Calculations on Na3BS3 (sodium orthothioborate) [C2/c, monoclinic] with r2SCAN meta-GGA yield an E_form of -1.15 eV atom⁻¹. With HSE06@PBE, we obtain for the (11-20) surface of CuPt-ordered GaAlAs2 [R3m] (4.1 Å film) an electron affinity χ of 3.41 eV. Calculations on a neutral H interstitial in CaGa2P2 [P63/mmc] (30-atom cell) with RPBE (remark: doubtful) yield a total magnetic moment per cell of 0.409 μ_B and a maximum site-projected spin moment of 0.030 μ_B. With Tersoff (force field), we obtain for a neutral Ge vacancy (site 2 of 2) in 4H-Ge [P63/mmc] (under -3% of biaxial strain in the (0001) plane, 32-atom cell, from the pure elements) a formation energy E_f of 3.64 eV. Calculations on a 2D form of SnZrS2Se2 [P2/m, monoclinic] (2-layer) with PBE+D3(BJ) yield an energy of cleavage of 0.39 J m⁻². Calculations on the (001) surface plane of In (indium metal) [Fm-3m, cubic] (14.4 Å thick film) with PET-MAD-S 1.6 (machine-learned potential) yield a specific surface energy of 0.38 J m⁻². As measured, In (I4/mmm) has a mean surface energy of 0.674 J/m² (high temperature, near melting point). With MACE-MPA-0+D3(BJ) (machine-learned potential), we obtain for neutral antisite Sc on the Al sublattice (Sc_Al) in ScAlO3 (scandium orthoaluminate) [R3c, rhombohedral] (40-atom cell, chemical potentials of the pure elements) a formation energy E_f of -0.57 eV. With DFT (PBE), we obtain for the (10-10) surface plane of wurtzite gallium(III) phosphide [P63mc, hexagonal] (6.7 Å thick film) an electron affinity χ of 3.76 eV. Measurements on GaP (F-43m) find an electron affinity of 4 eV (300 K). With DFT (PBEsol), we obtain for Rh5Pt3 [I4/mmm, tetragonal] a calculated band gap Eg of 0.00 eV. Calculations on GaInAg2Te4 [I-4, tetragonal] with SevenNet-l3i5 (machine-learned potential) yield a Debye temperature from elastic constants of 153.0 K. Calculations on the (001) surface of stishovite (SiO2) [P42/mnm] (6.7 Å film) with PW91 yield an ionization potential of 6.89 eV. Experiment gives SiO2 (amorphous) an ionisation energy of 9.4 eV. With RPBE, we obtain for a neutral vacant Se site (Va_Se) (next to 3 W) in a sheet of W2NbS3Se3 (supercell size: 27 atoms) a mean density of states in a window of roughly ±0.4 eV centred on EF of 0.362 states/eV per atom. Calculations on a neutral Al interstitial in LiAlO2 [P41212] (32-atom cell, from the pure elements) with DFT (PBEsol) yield a formation energy E_f of 4.51 eV. Calculations on the (110) surface plane of Pb2SSe [P4/mmm, tetragonal] (9.0 Å thick film) with MACE-MPA-0 (machine-learned potential) yield a specific surface energy of 0.22 J m⁻². Calculations on the (110) surface of NbP [I41md] (4.7 Å film) with DFT (PBEsol) (remark: doubtful: it includes the strain energy of another functional's geometry) yield a specific surface energy of 2.30 J m⁻². Calculations on Zn2CdSn3O6 [Cm] with DFT (PBE) yield an E_form of -1.17 eV atom⁻¹. Calculations on the (110) surface plane of FeSbO4 (iron(III) antimonate) [I41md, tetragonal] (9.4 Å thick film) with DFT (PBE) yield a maximum site-projected spin moment of 2.679 μ_B. With r2SCAN meta-GGA, we obtain for Se substituting for Sb (site 2 of 2) in Ga2AsSb [R3m] (1 in 8) a length of lattice vector a of 4.175 Å, a lattice parameter c of 40.92 Å, an average distance from the impurity site to the 4 nearest atoms of 2.586 Å and a ΔV/V (per-atom volumes) of -0.245 %. Calculations on MnNbGe4 [C2/m, monoclinic] with DFT (PBE) yield an E_form of -0.09 eV atom⁻¹. Calculations on the (110) surface plane of BaLi4N2 [I41/amd, tetragonal] (4.1 Å thick film) with DFT (PBE) yield a WF of 2.84 eV. Calculations on Pb substituting for Ag (next to 6 Ag and 6 Al) in Ag5Cu2Al5 [P3m1] (6.67% Pb) with DFT-LDA yield a mean density of states in a window of roughly ±0.4 eV centred on EF of 0.310 states/eV per atom. With DFT-LDA, we obtain for CoReSi2 [P21, monoclinic] (remark: doubtful: it includes the strain energy of another functional's geometry) an E_form of -0.48 eV atom⁻¹. Calculations on the (001) surface plane of C49 zirconium disilicide (5.5 Å thick film) with DFT (PBE) yield an average distance from each atom to its closest neighbor of 2.542 Å, a film thickness (nucleus to nucleus) of 3.856 Å and a min. internuclear distance of 2.372 Å. Calculations on TlGeF3 [P21/m] with rev-vdW-DF2 yield an average interlayer distance d of 6.968 Å.